wurtzite AlN in P63mc, Ga on Al's site next to a vacancy of Al, net spin 3 μB at charge 0 and 2 μB at charge -1; r2SCAN + one-dimensional multiphonon theory with HSE06 coupling (remark: other routes probably dominate; such values missed their lab check badly, and real capture can be far faster); direct nonradiative multiphonon hole capture cross section at T = 300 K, initial charge state -1: 2.1e-17 cm²
the aqueous cleavage of the In-P bond of In(OH)2(H2O)-PH2 (a cluster model of InP) by OH⁻, 2 further explicit waters, etchant at 1 mol/L, hydrolysis; ωB97M-V/C-PCM//B3LYP-D4 (remark: this method missed its lab check; the change with temperature is unreliable; the metal has fewer neighbors than in many solids, so may react far more easily than its film; the metal may hold too few waters; ωB97M-V's barriers on metals are below measured ones); log10 k (Eyring, per bond, k in s⁻¹, 80 °C, 1 M etchant): -3.2
bare Si(111), with adatoms and rest atoms (2×2), surface Si atom (bonded to 3 Si, and to C of the adsorbate; 1.1 Å below the adsorbate-free surface's top heavy atom) beside reacted AlMe3 (split into C2H6Al (on Si) and CH3 (on Si)), coverage 0.65 per nm²; r2SCAN on r2SCAN+rVV10 geometries (remark: the real surface's full reconstruction is left out; other products may be lower); ground-state QTAIM charge of Si: 0.84 e; Bader charge of Si with the core hole (hole charge included): -0.67 e
gaseous Ge(NH2)(dmamp), name: amido(1-dimethylamino-2-methyl-2-propoxo)germanium; G0W0@ωB97X-D3(BJ)//ωB97X-D3(BJ); E_B of occupied level 7 (numbered from the HOMO, degenerate levels grouped): 12.7 eV; E_B of occupied level 8 (numbered from the HOMO, degenerate levels grouped): 13.0 eV; E_B of occupied level 9 (numbered from the HOMO, degenerate levels grouped): 13.7 eV; E_B of occupied level 10 (numbered from the HOMO, degenerate levels grouped): 14.2 eV; E_B of occupied level 11 (numbered from the HOMO, degenerate levels grouped): 14.5 eV; E_B of occupied level 12 (numbered from the HOMO, degenerate levels grouped): 14.6 eV
cubic indium oxide, selenium dopant on an oxygen site, net spin 1 μB at charge +3 and 0 μB at charge +2, in a metastable form at charge +3; r2SCAN (remark: it has rearranged away from the named sites; one charge is never the lowest (negative U); one charge would lose its carrier to a band; from an extrapolated curve; such barriers missed their lab check, and real ones can be far lower); ΔE_b for e⁻ capture (Marcus), initial charge state +3: 1.23 eV
reaction Ir(MeCp)(cod)* → Ir(cyclo[CCH2CH2CHCHCH2CH2CH])(MeCp)* + H* on Ir(111) precovered with 5.6 CO per nm², 1.61 nm² cell, cod: 1,5-cyclooctadiene; optB88-vdW//rev-vdW-DF2 (remark: the same calculation in rev-vdW-DF2 missed its lab check on clean surfaces' barriers; any barrier to entering the layer is left out); transition-state energy relative to the gas-phase reactant: -0.59 eV
phosphorus on Si sites in the tetragonal WSi2(110) / N-terminated TiN(111) coincidence interface, one solute atom per 0.71 nm², matched at 4:9 surface cells, rotated by 0.2°, TiN strained by 1.2% and 0.4%; RPBE (remark: the same calculation in r2SCAN missed its lab check; an idealized interface, with no sites tried inside the TiN; the fracture surfaces are metastable); Rice-Wang embrittlement energy per solute atom, signed negative for embrittlers and positive for cohesion enhancers, solute ending up on the WSi2 fracture surface: -1.04 eV
fluorinated α-Al2O3 (0001) surface with an F coverage of 10.2 nm⁻², reaction Al(Me2amd)* + F* + H(Me2amd)(g) → Al(Me2amd)2* + HF(g) (Me2amd = N,N'-dimethylacetamidinate) at a top Al atom (originally bonded to 3 F and 3 O), in a rebuilt form of the surface, 1.37 nm² cell; r2SCAN+rVV10 (remark: not checked against measurements; the surface has many rebuilt forms, and lower ones may exist); reaction energy of the ligand uptake step: 0.09 eV
atomic I on Ru(0001) pre-covered by 1,1,1,5,5,5-hexafluoropentane-2,4-dionate at 1.3 per nm², 1.59 nm² cell, hfac: hexafluoroacetylacetonate; RPBE//rev-vdW-DF2 (remark: the same calculation in rev-vdW-DF2 missed its lab check on clean surfaces); adsorption energy ΔE_ads (exothermic negative): -2.98 eV
gallium arsenide, cobalt in an interstitial position, charge +1, spin 1, about Td symmetry, nucleus: As with 4 Ga at 2.41 to 2.46 Å, 4.98 Å from the atom with the most spin, mean of 4 alike; HSE06 (remark: the isotropic part lacks core polarization; in a test radical the isotropic part was over 25% off the all-electron value); Fermi contact hyperfine constant of ⁷⁵As: -2.06 MHz; axial hyperfine interaction parameter b for ⁷⁵As (where A∥ = a + 2b): -0.02 MHz
a shorted capacitor of polar (Pca21) HfO2 (001) between W(110) electrodes, 8 cation planes thick, bcc W strained to fit the film, abrupt single-domain model, polarization counted from cubic fluorite, with 1/2 O added and 1/2 H added for each outermost cation at its top interface, at the top electrode; PBEsol with a finer k-mesh on r2SCAN+rVV10 geometries (remark: the same calculation in r2SCAN+rVV10 missed its lab check; includes any change in the interface's bonding); change in the interfacial barrier E_C − E_F on ferroelectric switching (P away from minus toward the electrode): -0.07 eV
HfO2(-111) (monoclinic), bare then modified, O ⟶ 2 Cl at 3.1 nm⁻², recoil ejection of HfCl from the surface, kick along the outward normal to the group HfCl as a whole with ligands that it shared with its neighbours, which has 4 Hf-O, 1 Hf-Cl and 1 Cl-Hf bonds to the surface and whose Hf lies 2.33 Å below the highest atom, 1.31 nm² cell at 0 K, one trajectory after a recoil of 25.31 eV, the departing fragment being the kicked atoms with any ligands that hung on them, less any that have broken away; r2SCAN molecular dynamics; out-of-plane kinetic energy of the departing fragment at 338.8 fs: 1.22 eV
bare tetragonal SrTiO3(001), TiO2-ended, ordered monolayer of the thiol C8H18S (R-SH → RS* + H*, R = octyl, H* on a surface anion); BEEF-vdW on rev-vdW-DF2 geometries (remark: not checked against measurements; a small difference, which magnifies errors; at one density or more, protons moved, so the layer isn't quite the equation's product); differential reaction energy per molecule from 3.30 to 4.95 molecules/nm² (negative = favorable): -0.9 eV
GaAl3P4 in P-43m, oxygen in an interstitial position, an ordered alloy; DD-RSH-CAM (remark: a lower state may be missing; this method missed its lab check); highest thermodynamically stable charge state: 0.00 e; lowest stable charge state q: -2 e
bare rutile TiO2(110), ligand transfer O* + MoF6 → O-MoF5* + F*, which hands F to a top Ti atom (originally bonded to 5 O), 1.15 nm² cell; r2SCAN+rVV10 (remark: sensitive to the slab's thickness); change in zero-point energy from the separated reactants to the transition state: 0.03 eV; change in zero-point energy from the separated reactants to the product: 0.01 eV
fluorine-doped silicate glass (SiOF) with 7 at% F (Si36F8O68 supercell), reaction Si-O + H2S → Si-SH + H-O of one molecule with one Si-O bond, at one 1.59 Å bond picked as typical, with the attacked Si bonded to 1 F and 3 O, and the leaving O to 2 Si at an angle of 153° to the bond; r2SCAN+rVV10 (remark: not checked against measurements; the glass is a bond-switching model); E(pre-reaction complex) − E(empty glass) − E(free molecule): -0.31 eV
a free-standing (-111) film of 6 cation layers cut from monoclinic (P21/c) HfO2, with 2 H2O taken up on each face, doped with 1 La for Hf and 1 interstitial H per 44 Å² cell, dopants in the middle layers; one-shot HSE06 on r2SCAN+rVV10 orbitals and geometries (remark: not checked against measurements; sensitive to the arrangement of H; the k-mesh can miss a band edge); ionization energy of the surface with the higher vacuum level: 7.33 eV; ionisation energy on the lower-vacuum-level side: 6.67 eV; higher-vacuum-level-side electron affinity: 1.96 eV; electron affinity E_ea of the termination with the lower vacuum energy: 1.30 eV; calculated E_g (counting any surface states): 5.37 eV
unmodified aluminum (111), ordered monolayer of the sulfonic acid C10H5F17O3S (R-SO3H → RSO3* + ½ H2, R = 1H,1H,2H,2H-perfluorodecyl), 2.9 molecules per nm², 1 per cell; rev-vdW-DF2 (remark: this kind of calculation missed its lab check); monolayer thickness (top atom of the uncoated surface to top atom of the molecules, excluding H): 13.6 Å
H diffusion along the Σ9 (221)[1-10] STGB in bcc Mo; PBEsol (remark: the same calculation in r2SCAN missed its lab check); energy of H in the substitutional position above its ground-state configuration there: 0.59 eV; energy difference between interstitial H and the most stable state of H there: 0.00 eV
reaction Co(EtCp)2* → Co(EtCp)* + (EtCp)* on Si-terminated CoSi2(111) precovered with 6.1 Co per nm², 1.49 nm² cell; rev-vdW-DF2 (remark: this method missed its lab check on clean surfaces' barriers; the path may rise further; only an estimate, as no saddle converged); forward activation barrier from the adsorbed reactant: 1.36 eV; transition-state energy relative to the gas-phase reactant: -0.74 eV
V_Al near the interface of coherently strained Al0.5Ga0.5N on GaN(0001), 1.6 Å into the Al0.5Ga0.5N from interface 1, the Ga face, (0001), of GaN against Al0.5Ga0.5N, at a site bonded to 4 N; HISS (remark: one site in one model; the same calculation in HSE06 missed its lab check); spacing of the (q/q−1) and (q+1/q) charge transition levels, U_eff = ε(q/q−1) − ε(q+1/q), at q = -1: 0.52 eV; spacing of the (q/q−1) and (q+1/q) charge transition levels, U_eff = ε(q/q−1) − ε(q+1/q), at q = -2: 0.44 eV
a-GaZnO (Ga:Zn = 1:5), Ga atom (bonded to 4 O at 1.83 to 1.91 Å), defect-free, quenched sample 6; HSE06 on r2SCAN geometries (remark: such values missed their lab check; a learned potential made the glass); ⁷¹Ga QCC (C_Q): 7.7 MHz
gallium nitride, titanium in an interstitial position, charge +4; r2SCAN; net atomic charge from Bader analysis for one N atom 1.8 Å from the center of the defect: -1.47 e; avg. Bader charge (2 N sites, 2.0 Å from defect center): -1.60 e; avg. Bader charge (2 N sites, 2.3 Å from defect center): -1.63 e; avg. Bader charge (2 Ga sites, 2.5 Å from defect center): 1.58 e; avg. Bader charge (3 Ga sites, 2.6 Å from defect center): 1.56 e; net atomic charge from Bader analysis for one N atom 2.7 Å from the center of the defect: -1.61 e
monoclinic zirconia in P2_1/c, magnesium dopant on a zirconium site neighboring a silicon dopant on a zirconium site, charge -1, spin 1/2, about C1 symmetry, nucleus: Si with 4 O at 1.60 to 1.68 Å, part of the defect, 3.28 Å from the atom with the most spin; HSE06 (remark: this charge is never the stable one; the isotropic part lacks core polarization); Si-29 contact hyperfine constant: 1.47 MHz; anisotropic ²⁹Si hyperfine constant b (A∥ = a + 2b): -0.45 MHz
TiGe2 in Fddd, slip by 1/2[01-1] on (011), between atomic planes 2.18 Å apart, axes b < a < c; RPBE on r2SCAN geometries (remark: not checked against measurements); γ_us (normal and lateral relaxation): 1084 mJ/m²
gas-phase reaction CH3CH2NH2 → C2H4 + NH3; rev-vdW-DF2//PBE0-D3(BJ) (remark: the same calculation in ωB97M-V missed its lab check on main-group barriers); one-step enthalpy of activation, 298 K: 251.6 kJ mol⁻¹
ideal fcc Cu crystal, pulled normal to (335) at 0 K with the lateral lattice held and no shear, in its smallest cell, which allows no slip; PBEsol (remark: not checked against measurements); ideal strength in tension, taken as the highest normal stress: 24.6 GPa
protonolysis reaction MoBr4 + HN(CH3)2 → Mo(N(CH3)2)Br3 + HBr in the gas phase; PW6B95-D3(BJ)//ωB97X-D3(BJ) (remark: the same calculation in ωB97M-V missed its lab check on activation energies); ΔH‡ (298 K, triplet path, vs. separated reactants): 36.1 kJ mol⁻¹
carbon in Fd-3m, substitutional germanium impurity neighboring a substitutional magnesium impurity, charge -1, spin 1/2, about Cs symmetry, nucleus: C with 4 C at 1.51 to 1.55 Å, 4.37 Å from the atom with the most spin, mean of 2 alike; HSE06; smallest-magnitude principal component of the carbon-13 HFC tensor: 14.4 MHz; A(¹³C) principal value (second largest in magnitude): 14.7 MHz; largest-magnitude principal component of the carbon-13 HFC tensor: 18.2 MHz; core spin-polarisation contribution to the ¹³C Fermi contact term: -0.59 MHz
a-InGaO (In:Ga = 1:5), Ga atom (bonded to 4 O; 3.12 Å from the defect) at an O vacancy with one H 4.1 Å away (charge +1; as H on metal; the missing O was bonded to 3 Ga; the metals nearest to the vacant site are Ga at 2.2 Å, Ga at 2.6 Å, Ga at 2.9 Å, Ga at 3.1 Å and Ga at 3.1 Å); r2SCAN (remark: not checked against measurements; a learned potential made the glass; without the cell's charged background, about 0.2 eV higher per unit of positive charge; with the core hole its sign may differ); ΔE_B(Ga 1s, initial state) with respect to the pristine-film Ga average: 0.24 eV; initial-state contribution to the Ga 1s binding energy shift, referenced to the same atom with no defect present: 0.21 eV
the sublimation 1/2 Ga2(C7H17N2O)2(Me)4(s) → GaC9H23N2O(g) (C7H17N2O has SMILES CN(C)CC([O-])CN(C)C), molecular crystal, space group P-1, 1 formula unit per primitive cell, hypothetical packing copied from the In analogue, an ordered model of a disordered crystal; r2SCAN+rVV10//rev-vdW-DF2 (remark: the same calculation in rev-vdW-DF2 missed its lab check on differences between like compounds); solid-to-gas enthalpy change at 298 K: 122.0 kJ mol⁻¹
Ta(110) (clean surface), surface Ta atom (bonded to H and 10 Ta, and to 2 C of the adsorbate; 0.1 Å above the adsorbate-free surface's top heavy atom) beside intact adsorbed acetylacetone (enol), coverage 0.81 per nm²; r2SCAN on r2SCAN+rVV10 geometries; ground-state QTAIM charge of Ta: 0.31 e; Bader charge of Ta with the core hole (hole charge included): -0.42 e